Computed values

formula	symmetry	case	method	remark	p-orbital spin population in the atom's PAW sphere [electrons]
monoclinic HfO2	P21/c	Nb on Hf's site next to Si on Hf's site, charge -2, spin 1/2, about C1 symmetry, nucleus: O with 1 Si at 1.68 Å and 2 Hf at 2.11 to 2.19 Å, 4.43 Å from the atom with the most spin	HSE06	may be spin-contaminated	-0.035
alpha-Al2O3	R-3c	C on O's site next to F on O's site, charge 0, spin 1/2, about C1 symmetry, nucleus: O with 4 Al at 1.88 to 1.98 Å, 2.66 Å from the atom with the most spin	HSE06	-	0.030